Calculated properties

PET-OMat-S (machine-learned potential) gives α-aluminum arsenate (biaxial ε$_{∥}$ = +2%, (0001) plane) an energy relative to the unstrained structure of 2.128 meV atom⁻¹ and an average of the two in-plane principal stresses (tension taken as positive) of 1.147 GPa.
SevenNet-l3i5 (machine-learned potential) predicts that rock-salt ZrN (Fm-3m) (+3% biaxial strain in the (110) plane) has an energy relative to the unstrained structure of 26.67 meV atom⁻¹ and an average of the two in-plane principal stresses (tension taken as positive) of 11.07 GPa.
PBE gives 4H-germanium (biaxial ε$_{∥}$ = -2%, (0001) plane) an energy relative to the unstrained structure of 9.285 meV atom⁻¹ and an average of the two in-plane principal stresses (tension taken as positive) of -3.188 GPa.
PET-OMat-S (machine-learned potential) predicts that a sheet of CrPSe4 (-1.2% biaxial strain in its plane) has an energy relative to the unstrained structure of 1.954 meV atom⁻¹ and an average in-plane stress σ$_{2D}$ (+ tensile, − compressive) of -0.716 N/m.
GFN1-xTB (tight binding) predicts that fluorite-type nickel disilicide (strained +1.8% in shear between [001] and [110]) has an energy relative to the unstrained structure of 0.360 meV atom⁻¹ and a shear stress component of 0.359 GPa.
Stillinger-Weber (force field) gives a 2D sheet of ordered W$_{0.5}$Mo$_{0.5}$Se$_{2}$ (ε$_{yy}$ = +2.25%, other strain components zero, y in-plane and ⊥ shortest lattice vector) an energy relative to the unstrained structure of 5.759 meV atom⁻¹ and an in-plane uniaxial stress (+ tensile, − compressive) of 2.575 N/m.
MACE-MPA-0 (machine-learned potential) predicts that Al1 B1 N2 (P-4m2, #115) (biaxial ε$_{∥}$ = +1%, (110) plane) has an energy relative to the unstrained structure of 1.596 meV atom⁻¹ and an average of the two in-plane principal stresses (tension taken as positive) of 3.094 GPa.
SevenNet-0 (machine-learned potential) gives Hf1 O9 Sr3 Ti2 (P4/mmm, #123) ((100)-plane biaxial strain: +1%, cell clamped out of plane) an energy relative to the unstrained structure of 3.135 meV atom⁻¹ and an average of the two in-plane principal stresses (tension taken as positive) of 3.782 GPa.
MACE-MPA-0 (machine-learned potential) gives Ge3 Mn1 S2 Se2 (Imm2, #44) (biaxial ε$_{∥}$ = -3%, (001) plane) an energy relative to the unstrained structure of 19.84 meV atom⁻¹ and an average of the two in-plane principal stresses (tension taken as positive) of -5.181 GPa.
PET-OMAD-S (machine-learned potential) predicts that As1 Nb3 P2 (C2, #5) (biaxial ε$_{∥}$ = +0.8%, (100) plane) has an energy relative to the unstrained structure of 1.926 meV atom⁻¹ and an average of the two in-plane principal stresses (tension taken as positive) of 2.314 GPa.
PBEsol predicts that Fe6 Ge3 Li1 Si1 (R3m, #160) (-1.2% uniaxial strain parallel to [0001]) (remark: doubtful: it includes the strain energy of another functional's geometry) has an energy relative to the unstrained structure of -2.759 meV atom⁻¹.
PET-OMAD-S+D3(BJ) (machine-learned potential) gives CuPt-ordered InP$_{0.5}$As$_{0.5}$ (R3m, #160) (biaxial ε$_{∥}$ = +1.5%, (0001) plane) an energy relative to the unstrained structure of 4.840 meV atom⁻¹ and an average of the two in-plane principal stresses (tension taken as positive) of 1.911 GPa.
rev-vdW-DF2 predicts that Bi3 Ge1 Sb1 Te7 (P3m1, #156) (+2.4% uniaxial strain parallel to [11-20]) has an energy relative to the unstrained structure of 2.862 meV atom⁻¹ and a tension-positive uniaxial stress of 1.168 GPa.
SevenNet-0 (machine-learned potential) gives a sheet of CoCl2 (-0.75% uniaxial strain along a shortest lattice vector) an energy relative to the unstrained structure of 0.234 meV atom⁻¹ and an in-plane uniaxial stress (+ tensile, − compressive) of -0.278 N/m.
PET-OMAD-S (machine-learned potential) gives In7AlAs8 (Pmm2) (+4.5% biaxial strain in the (001) plane) an energy relative to the unstrained structure of 22.34 meV atom⁻¹ and an average of the two in-plane principal stresses (tension taken as positive) of 2.680 GPa.
r²SCAN gives BiNbTe4 (Imma) (+1% biaxial strain in the (010) plane, other dimensions held) an energy relative to the unstrained structure of 1.168 meV atom⁻¹ and an average of the two in-plane principal stresses (tension taken as positive) of 0.600 GPa.